Computed values

formula & symmetry & system & functional & remark & result & lab value \\
\hline
InClF2 & C2221 & (100) surface & band alignment in G0W0 (on r2SCAN's bands) & - & E$_{vac}$ − E$_{VBM}$ at the G0W0 level 11.54 eV; G0W0 electron affinity of the most stable surface 5.82 eV & - \\
LiAl2SbTe2 & I-4m2 & (100) surface & band alignment in G0W0 (on r2SCAN's bands) & - & E$_{vac}$ − E$_{VBM}$ at the G0W0 level 6.23 eV; G0W0 electron affinity 3.75 eV & - \\
triclinic GeSbO$_3$(AsO$_4$) & P-1, No. 2 & (-112) surface plane & band alignment in G0W0 (on r2SCAN's bands) & - & E$_{vac}$ − E$_{VBM}$ at the G0W0 level 10.68 eV; G0W0 electron affinity of the most stable surface 5.27 eV & - \\
tetragonal Cs$_4$Li$_2$MgHfAs$_4$ (001) & I-42m, No. 121 & - & band alignment in G0W0 (on r2SCAN's bands) & - & E$_{vac}$ − E$_{VBM}$ at the G0W0 level 2.20 eV; G0W0 electron affinity of the most stable surface 0.12 eV & - \\
trigonal Ra$_2$P$_2$S$_6$ (0001) & P-3m1, No. 164 & - & band alignment in G0W0 (on r2SCAN's bands) & - & E$_{vac}$ − E$_{VBM}$ at the G0W0 level 6.58 eV; G0W0 electron affinity 2.96 eV & - \\
trigonal MgBe$_2$N$_2$ (11-20) & P-3m1, No. 164 & atoms: as cut & band alignment in G0W0 (on r2SCAN's bands) & - & E$_{vac}$ − E$_{VBM}$ at the G0W0 level 6.61 eV; G0W0 electron affinity 0.38 eV & - \\
Na7LiPt8As8S16 & P1 & (-211) surface, against: InP & band alignment in G0W0 (on r2SCAN's bands) & a learned potential puts a cut that couldn't be used 0.12 J/m² lower & E$_{vac}$ − E$_{VBM}$ at the G0W0 level 6.72 eV; G0W0 electron affinity 4.10 eV; E$_{CBM}$ − E$_{CBM}$(InP) for the most stable facet in G₀W₀ 0.44 eV; VBO for holes coming from InP (G₀W₀, most stable face) 0.73 eV; minimum carrier injection barrier from InP in G0W0 0.44 eV & - \\
orthorhombic InBrF$_2$ (110) & Imma, No. 74 & - & band alignment in G0W0 (on r2SCAN's bands) & about 0.4 eV less on a face of like energy & E$_{vac}$ − E$_{VBM}$ at the G0W0 level 9.12 eV; G0W0 electron affinity of the most stable surface 6.02 eV & - \\
triclinic In(HF)(HF$_2$)F$_2$ (001) & P-1, No. 2 & - & band alignment in G0W0 (on r2SCAN's bands) & - & E$_{vac}$ − E$_{VBM}$ at the G0W0 level 13.35 eV; G0W0 electron affinity of the most stable surface 3.51 eV & - \\
PbTeO4 & C2/c & (100) surface & band alignment in G0W0 (on r2SCAN's bands) & - & E$_{vac}$ − E$_{VBM}$ at the G0W0 level 6.56 eV; G0W0 electron affinity of the most stable surface 2.75 eV & - \\
Sr3V2O8 & R-3m & (01-15) surface & G₀W₀@r2SCAN, with the vacuum from r2SCAN & about 2.6 eV less on a face of like energy; the crystal distorts in a learned potential & E$_{vac}$ − E$_{VBM}$ at the G0W0 level 7.96 eV; G0W0 electron affinity 1.80 eV & - \\
MgHgS2 & P-4m2 & (001) surface & band alignment in G0W0 (on r2SCAN's bands) & - & E$_{vac}$ − E$_{VBM}$ at the G0W0 level 7.21 eV; G0W0 electron affinity of the most stable surface 5.53 eV & - \\
tetragonal CsAl$_5$Sb$_4$Te$_2$ (001) & I-4m2, No. 119 & - & band alignment in G0W0 (on r2SCAN's bands) & - & E$_{vac}$ − E$_{VBM}$ at the G0W0 level 2.49 eV; G0W0 electron affinity of the most stable surface 0.37 eV & - \\
monoclinic BeCdZn$_2$P$_8$ (001) & C2, No. 5 & - & band alignment in G0W0 (on r2SCAN's bands) & - & E$_{vac}$ − E$_{VBM}$ at the G0W0 level 5.18 eV; G0W0 electron affinity of the most stable surface 3.21 eV & - \\
monoclinic MgCdP$_2$S$_6$ (001) & C2, No. 5 & - & band alignment in G0W0 (on r2SCAN's bands) & - & E$_{vac}$ − E$_{VBM}$ at the G0W0 level 7.58 eV; G0W0 electron affinity of the most stable surface 3.58 eV & - \\
NbO2(NO3) & C2/c & (010) surface & band alignment in G0W0 (on r2SCAN's bands) & - & E$_{vac}$ − E$_{VBM}$ at the G0W0 level 9.34 eV; G0W0 electron affinity of the most stable surface 6.32 eV & - \\
ScGaTeO6 & P321 & (11-20) surface & band alignment in G0W0 (on r2SCAN's bands) & from the mean of two faces 0.5 eV apart & E$_{vac}$ − E$_{VBM}$ at the G0W0 level 9.11 eV; G0W0 electron affinity of the most stable surface 3.36 eV & - \\
trigonal indium oxide (0001) & P-3, No. 147 & - & band alignment in G0W0 (on r2SCAN's bands) & - & E$_{vac}$ − E$_{VBM}$ at the G0W0 level 9.28 eV; G0W0 electron affinity of the most stable surface 6.60 eV & In2O3 (Ia-3): ionisation energy = 8.15 eV, electron affinity = 4.3 eV \\
trigonal InSiS$_3$ (0001) & P-31m, No. 162 & - & band alignment in G0W0 (on r2SCAN's bands) & - & E$_{vac}$ − E$_{VBM}$ at the G0W0 level 7.21 eV; G0W0 electron affinity of the most stable surface 4.92 eV & - \\
triclinic KNa$_3$Pt$_4$As$_4$S$_8$ (001) & P1, No. 1 & against: InP & band alignment in G0W0 (on r2SCAN's bands) & from the mean of two faces 0.4 eV apart & E$_{vac}$ − E$_{VBM}$ at the G0W0 level 5.52 eV; G0W0 electron affinity 2.78 eV; G0W0 conduction band offset relative to InP 1.76 eV; G0W0 valence band offset (hole barrier) from InP -0.47 eV; minimum carrier injection barrier from InP in G0W0 -0.47 eV & - \\
tetragonal NaLiAl$_2$Te$_4$ (101) & I-4, No. 82 & against: water & band alignment in G0W0 (on r2SCAN's bands) & from the mean of two faces 0.6 eV apart & E$_{vac}$ − E$_{VBM}$ at the G0W0 level 6.75 eV; G0W0 electron affinity 2.89 eV; E$_{CBM}$ − E(H⁺/H₂) at pH 7 (G0W0, vacuum energy scale) 1.14 eV; hole driving force for water oxidation (G0W0, pH 7) 1.50 eV; G₀W₀ minimum band-edge margin for overall water splitting at neutral pH on the lowest-energy surface 1.14 eV & - \\
monoclinic KNaAl$_2$Te$_2$Se$_2$ (11-1) & C2/c, No. 15 & against: water & band alignment in G0W0 (on r2SCAN's bands) & about 0.6 eV more on a face of like energy; a learned potential puts a cut that couldn't be used 0.15 J/m² lower & E$_{vac}$ − E$_{VBM}$ at the G0W0 level 5.91 eV; G0W0 electron affinity 2.16 eV; hole driving force for water oxidation (G0W0, pH 7) 0.65 eV; G₀W₀ minimum band-edge margin for overall water splitting at neutral pH on the lowest-energy surface 0.65 eV & - \\
CsH & Pm-3m & (110) surface, atoms: as cut & band alignment in G0W0 (on r2SCAN's bands) & - & E$_{vac}$ − E$_{VBM}$ at the G0W0 level 4.75 eV; G0W0 electron affinity -0.15 eV & - \\
GaO & Pbca & (001) surface & band alignment in G0W0 (on r2SCAN's bands) & about 0.5 eV more on a face of like energy & E$_{vac}$ − E$_{VBM}$ at the G0W0 level 7.15 eV; G0W0 electron affinity of the most stable surface 3.54 eV & - \\